First-principles data

crystal	case	method	remark	result
La2Si2O7 in the amorphous state	reaction La-O + H2 → La-H + H-O of one molecule with one La-O bond, mean over 3 typical bonds	rev-vdW-DF2 on r2SCAN+rVV10 geometries	barely checked against measurements; a learned potential made the glass; probably about 0.2 eV too low, to judge by coupled cluster on molecules; the search is unsure in glasses with a metal; many such bonds gave no path; at some sites the attacked bond doesn't fully break	saddle-point energy (isolated molecule + pristine glass taken as zero) 2.03 eV
GeO2 in the amorphous state	reaction Ge-O + NH3 → Ge-NH2 + H-O of one molecule with one Ge-O bond, at one 1.76 Å bond picked as typical, with the attacked Ge bonded to O at 1.76, O at 1.76, O at 1.76 and O at 1.77 Å, and the leaving O to 2 Ge at an angle of 126° to the bond	PBE0-D3(BJ) on r2SCAN+rVV10 geometries	barely checked against measurements; a learned potential made the glass; probably about 0.2 eV too low, to judge by coupled cluster on molecules; the highest of 2 saddles; includes a lasting rearrangement of the glass; a higher saddle may lie on the way	saddle-point energy (isolated molecule + pristine glass taken as zero) 1.02 eV
In2O3(111) (bixbyite, Ia-3, fluorinated surface, 3.4 F/nm²)	ligand transfer F* + AlH(CH3)2 → H* + AlF(CH3)2, which hands H to a top In atom (originally bonded to 3 O and 3 F), 1.78 nm² cell	ωB97M-V//r2SCAN+rVV10	r2SCAN+rVV10 missed its lab check on barriers; a higher saddle may lie on the way; a lower path may exist; the barrier may be largely the molecule's release from another site	transition state energy with respect to the separated reactants -1.23 eV; activation energy of the reverse reaction, measured from the adsorbed products 0.48 eV
α-quartz SiO2(10-10) with 7.6 × 10¹⁴ vicinal silanols cm⁻²	etch step (*O)SiF3 + HF(g) + NH3(g) → *OH + NH3(g) + SiF4(g) (HF breaking the last Si-O back bond, with NH3 as the proton's relay; once the site has reacted with 2 HF), 1.31 nm² cell	HSE06-D3(BJ)//r2SCAN+rVV10 with a ωB97M-V cluster correction	r2SCAN+rVV10 missed its lab check on barriers; a higher saddle may lie on the way	TS energy relative to isolated reactants -0.18 eV; activation energy of the reverse reaction starting from the adsorbed products 0.86 eV
amorphous Si4O5N2	reaction Si-N + HCl → Si-Cl + H-N of one molecule with one Si-N bond, at one 1.73 Å bond picked as typical, with the attacked Si bonded to 2 O and 2 N, and the leaving N to 3 Si at angles of 107° and 129° to the bond	r2SCAN+rVV10	barely checked against measurements; a learned potential made the glass; probably about 0.2 eV too low, to judge by coupled cluster on molecules; the attacked bond doesn't fully break	saddle-point energy (isolated molecule + pristine glass taken as zero) 1.35 eV; barrier height from the molecule's lowest-energy configuration adjacent to the bond 1.83 eV
amorphous Ta3N5	reaction Ta-N + H2 → Ta-H + H-N of one molecule with one Ta-N bond, at one 2.18 Å bond picked as typical, with the attacked Ta bonded to 6 N, and the leaving N to 3 Ta at angles of 92° and 95° to the bond	rev-vdW-DF2 on r2SCAN+rVV10 geometries	barely checked against measurements; a learned potential made the glass; probably about 0.2 eV too low, to judge by coupled cluster on molecules; the search is unsure in glasses with a metal; the attacked bond doesn't fully break	saddle-point energy (isolated molecule + pristine glass taken as zero) 1.96 eV
hydrogenated a-SiC containing 42 atom % H (Si40C44H60 supercell)	reaction Si-CH3 + H2S → Si-SH + CH4 of one molecule with one Si-CH3 bond, at one 1.89 Å bond picked for a low product, with the attacked Si bonded to 4 C, and the leaving C to 3 H and 1 Si at angles of 104°, 109° and 122° to the bond	r2SCAN+rVV10	barely checked against measurements; the glass is a bond-switching model; probably about 0.2 eV too low, to judge by coupled cluster on molecules; the highest of 2 saddles	saddle-point energy (isolated molecule + pristine glass taken as zero) 1.97 eV; barrier height from the molecule's lowest-energy configuration adjacent to the bond 2.02 eV
amorphous MgSiO3	reaction Mg-O + NH3 → Mg-NH2 + H-O of one molecule with one Mg-O bond, at one 1.96 Å bond picked as typical, with the attacked Mg bonded to 4 O, and the leaving O to 1 Si and 3 Mg at angles of 90°, 95° and 156° to the bond	rev-vdW-DF2 on r2SCAN+rVV10 geometries	barely checked against measurements; a learned potential made the glass; other bonds change too; probably about 0.2 eV too low, to judge by coupled cluster on molecules; the search is unsure in glasses with a metal; the attacked bond doesn't fully break	saddle-point energy (isolated molecule + pristine glass taken as zero) 2.22 eV; barrier height from the molecule's lowest-energy configuration adjacent to the bond 1.34 eV
amorphous As2Se3	reaction As-Se + NH3 → As-NH2 + H-Se of one molecule with one As-Se bond, at one 2.43 Å bond picked for a low transition state and for a low product, with the attacked As bonded to 3 Se, and the leaving Se to 2 As at an angle of 91° to the bond	r2SCAN+rVV10	barely checked against measurements; a learned potential made the glass; probably about 0.2 eV too low, to judge by coupled cluster on molecules	saddle-point energy (isolated molecule + pristine glass taken as zero) 0.76 eV; barrier height from the molecule's lowest-energy configuration adjacent to the bond 1.02 eV
a-Si3N4 with 4.3 NH2/nm² and 4.3 NH/nm²	etch step (*N)2(*NH)SiF + HF(g) + HF(g) → (*N)2SiF2 + *NH2 + HF(g) (HF breaking the Si-N back bond (to *NH), with a second HF as the proton's relay), at the Si that starts bonded to F at 1.61, N at 1.70, N at 1.78 and N at 1.82 Å, whose 1.70 Å bond breaks, 1.16 nm² cell	HSE06-D3(BJ)//r2SCAN+rVV10	r2SCAN+rVV10 missed its lab check on barriers; a higher saddle may lie on the way; its edge-sharing tetrahedra may be unusually reactive; one patch of a glass that a learned potential made; one site of one small amorphous model; the path runs on past a lower adduct; the saddle covers only a later part of the step; the surface is metastable, as it has a lower form	TS energy relative to isolated reactants 0.78 eV
TiSi2O6 in the amorphous state	reaction Ti-O + NH3 → Ti-NH2 + H-O of one molecule with one Ti-O bond, at one 1.82 Å bond picked for a low transition state, with the attacked Ti bonded to 6 O, and the leaving O to 1 Si and 1 Ti at an angle of 140° to the bond	rev-vdW-DF2 on r2SCAN+rVV10 geometries	barely checked against measurements; a learned potential made the glass; other bonds change too; probably about 0.2 eV too low, to judge by coupled cluster on molecules; the search is unsure in glasses with a metal; the attacked bond doesn't fully break	saddle-point energy (isolated molecule + pristine glass taken as zero) 0.38 eV
sp²-bonded a-BN	reaction B-N + H2S → B-SH + H-N of one molecule with one B-N bond, lowest found in a search over such bonds	PBE0-D3(BJ) on r2SCAN+rVV10 geometries	barely checked against measurements; the glass is a bond-switching model; probably about 0.2 eV too low, to judge by coupled cluster on molecules	saddle-point energy (isolated molecule + pristine glass taken as zero) 0.09 eV
amorphous SiOCN with 11% H (modelled as Si40O40N18C10H14)	reaction Si-C + HCl → Si-Cl + H-C of one molecule with one Si-C bond, at one 1.88 Å bond picked as typical, with the attacked Si bonded to 2 O and 2 C, and the leaving C to 2 H and 2 Si at angles of 106°, 107° and 120° to the bond	rev-vdW-DF2 on r2SCAN+rVV10 geometries	barely checked against measurements; the glass is a bond-switching model; probably about 0.2 eV too low, to judge by coupled cluster on molecules	saddle-point energy (isolated molecule + pristine glass taken as zero) 1.62 eV; barrier height from the molecule's lowest-energy configuration adjacent to the bond 2.05 eV
amorphous InGaZnO4 with 6.9 OH groups per square nanometer	reaction O-H* + Si2Cl6 → O-Si(SiCl3)Cl2* + HCl (first ligand exchange; SiCl3 = trichlorosilyl), 1.16 nm² cell	ωB97M-V//r2SCAN+rVV10	r2SCAN+rVV10 missed its lab check on barriers; a barrierless path may exist; a higher saddle may lie on the way; a lower path may exist; one patch of a glass that a learned potential made	ETS relative to separated reactants -0.62 eV; reverse reaction barrier relative to the adsorbed product state 0.73 eV
Si2N2O in the amorphous state	reaction Si-N + HCl → Si-Cl + H-N of one molecule with one Si-N bond, at one 1.76 Å bond picked as typical, with the attacked Si bonded to 1 O and 3 N, and the leaving N to 3 Si at angles of 134° and 139° to the bond	PBE0-D3(BJ) on r2SCAN+rVV10 geometries	barely checked against measurements; a learned potential made the glass; probably about 0.2 eV too low, to judge by coupled cluster on molecules	saddle-point energy (isolated molecule + pristine glass taken as zero) 2.80 eV; barrier height from the molecule's lowest-energy configuration adjacent to the bond 0.60 eV
porous carbon-doped oxide (SiCOH) with a methyl-to-silicon ratio of 2:3 (Si27C18O45H54 supercell)	reaction Si-CH3 + H2S → Si-SH + CH4 of one molecule with one Si-CH3 bond, at one 1.84 Å bond picked for a low transition state, with the attacked Si bonded to 3 O and 1 C, and the leaving C to 3 H and 1 Si at angles of 111°, 111° and 111° to the bond	r2SCAN+rVV10	barely checked against measurements; the glass is a bond-switching model; probably about 0.2 eV too low, to judge by coupled cluster on molecules	saddle-point energy (isolated molecule + pristine glass taken as zero) 2.07 eV; barrier height from the molecule's lowest-energy configuration adjacent to the bond 2.47 eV
GeS2 in the amorphous state	reaction S-S + CH3OH → S-OCH3 + H-S of one molecule with one S-S bond, at one 2.06 Å bond picked as typical, with the attacked S bonded to 1 S and 1 Ge, and the leaving S to 2 S at an angle of 107° to the bond	PBE0-D3(BJ) on r2SCAN+rVV10 geometries	barely checked against measurements; a learned potential made the glass; probably about 0.2 eV too low, to judge by coupled cluster on molecules	saddle-point energy (isolated molecule + pristine glass taken as zero) 3.19 eV; barrier height from the molecule's lowest-energy configuration adjacent to the bond 3.69 eV